Simulation summary

| formula | space group | system | functional | remark | result |
|---|---|---|---|---|---|
| δ-Ni2Si(010) with a flat, clean surface | - | primitive surface cell | r²SCAN + Boltzmann transport | this method missed its lab check on pure metals | 1 − p, with p the Fuchs specularity parameter (0 for specular reflection) 0.296; dρ/d(1/t) per surface in the thick-film limit, averaged over transport directions 6.19 μΩ cm nm; (ρ − ρ_bulk)·d per surface of a thick film, current parallel to [100] 5.88 μΩ cm nm; (ρ − ρ_bulk)·d per surface of a thick film, current parallel to [001] 6.51 μΩ cm nm; unrelaxed 1 − p, with p the Fuchs specularity parameter (0 for specular reflection) 0.327; surface-scattering contribution to the resistivity–thickness product per surface, thick-film limit, for fully diffuse scattering (p = 0) 20.95 μΩ cm nm |
| wurtzite aluminum nitride | P6_3mc, #186 | zinc interstitial, N_defect = 1E+20 cm-3, zero defect charge | PBEsol (partly with r²SCAN force constants) + T-matrix and Boltzmann transport | the same calculation in r2SCAN missed its lab check | mean phonon relaxation rate due to defect scattering at 2 THz 3.2 ns⁻¹; mean phonon relaxation rate due to defect scattering at 3 THz 36 ns⁻¹; mean phonon relaxation rate due to defect scattering at 4 THz 150 ns⁻¹; mean phonon relaxation rate due to defect scattering at 6 THz 170 ns⁻¹; mean phonon relaxation rate due to defect scattering at 8 THz 170 ns⁻¹; mean phonon relaxation rate due to defect scattering at 12 THz 170 ns⁻¹ |
| a-HfO2 slab with 6.7 surface OH per nm² | - | reaction O-H* + SiMe3(NEt2) → O-SiMe3* + HNEt2 (SiMe3(NEt2) = (diethylamino)trimethylsilane), lateral cell area 1.19 nm², under 10 Pa of gas | transition-state theory on optB88-vdW//r²SCAN+rVV10 | r2SCAN+rVV10 missed its lab check on sticking probabilities; one patch of a glass that a learned potential made; the saddle covers only part of the step | Arrhenius activation energy of the surface reaction starting from the adsorbed state at 250 °C 0.84 eV; log10[k(250 °C)/s⁻¹] for the adsorbed precursor state reacting 2.8; base-10 logarithm of the reverse rate coefficient in s⁻¹ at 250 °C -1.1; log10 of the reactive uptake coefficient at 250 °C -5.8 |
| amorphous oxide with a metal composition of In:Ga:Zn = 2:1:1 | - | O atom (bonded to 2 In and 1 Ga; 3.05 Å from the defect) at an O vacancy holding one H (charge -1; as H on metal; the missing O was bonded to 3 In and 1 Zn; nearest metals Zn at 1.9 Å, In at 2.2 Å, In at 2.2 Å, In at 2.8 Å and Zn at 3.5 Å) | LAK on r²SCAN geometries | such values missed their lab check; a learned potential made the glass; it may ionize in a larger cell; metals trap two of the electrons, and in HSE06 such forms are almost never as stable as charge +1 | ¹⁷O QCC (C_Q) 3.85 MHz |
| the aqueous oxidation of the Si-Ge bond of SiH2(OH)-Ge(SiH3)3 (a cluster model of SiGe) by H2O2 | - | 3 further explicit waters, etchant at 1 mol/L, multistep oxidation | ωB97M-V/C-PCM//B3LYP-D4 | this method missed its lab check; the change with temperature is unreliable; ωB97M-V's barriers for Ge and SiGe are far above those from measured etch rates | log10 of the per-bond transition state theory rate in s⁻¹ at 80 °C in 1 M etchant -2.3 |
| B-doped rocksalt AlN with 8.33% of the cation sites substituted | - | relaxed lattice parameters and positions (zero stress), one Al44B4N48 SQS, no configurational averaging | HSE06 on r²SCAN+rVV10 geometries | not checked against measurements | valence-band maximum relative to that of the wurtzite phase, aligned at the anions 0.82 eV; E_CBM − E_CBM(wurtzite), aligned at the anions -0.22 eV |
| MoP (molybdenum phosphide) | P-6m2, #187 | - | RPBE on rescaled r²SCAN geometries | not checked against measurements | bulk ballistic conductance per unit area along [1-210] at 300 K 0.604 ×10¹⁵ S/m² |
| gaseous BH | - | name: boron monohydride | ωB97M-V//ωB97X-D3(BJ) | - | vertical IP 9.74 eV; adiabatic ionization energy 9.74 eV |
| reaction TiCl* → Ti* + Cl* on Si/Ti-terminated C54-TiSi2(131) (axes a < b < c) | - | - | r²SCAN+rVV10//rev-vdW-DF2 | the same calculation in rev-vdW-DF2 missed its lab check | activation energy from the adsorbed reactant 0.88 eV |
| Zr2CS MAX phase | P63/mmc | r2SCAN structure | HSE06 + Boltzmann transport with a constant mean free path | the same calculation in r2SCAN missed its lab check; so anisotropic that a polycrystal's value can lie far from the mean | apparent carrier concentration from the magnitude of the mean Hall coefficient at 295 K 0.351 ×10²² cm⁻³; Hall mobility per nm of mean free path at 295 K 6.04 cm² V⁻¹ s⁻¹ |
| Cd-doped GaAs (F-43m, 8.1×10²⁰ cm⁻³, 3.7% of Ga sites substituted) | - | non-SOC calculation, ordered array of neutral impurities, host at its undoped r2SCAN lattice constants | LAK on r²SCAN geometries | not checked against measurements | undoped-host L-valley offset EL − Ec 0.272 eV; doping-induced change in the conduction valley offset EL − Ec 0.022 eV |
| transition state 1 of the aqueous reaction in which water, aided by H3PO4, splits the Si–N bond of the Si nitride model cluster Si(NH2)F2-NH2 | - | 3 further explicit waters, etchant at 1 mol/L, associative path; at this point: Si-O forms and H transfer | B3LYP-D4/C-PCM | - | Si–N distance to the leaving group 1.756 angstrom; magnitude of the imaginary vibrational frequency 840 cm-1 |